Computed values

- Sc4SiS3 (space group I4/mmm), P substituting for S (site 1 of 2), 1 in 12: HSE06 hybrid DFT substitution energy E_sub 0.6 eV
- shcherbinaite (V2O5), substitutional Mg impurity at the vanadium site, 1 of 8 replaced: r2SCAN+rVV10 (remark: doubtful: this method may have relaxed the cell to another structure than the given one) substitution energy E_sub 4.0 eV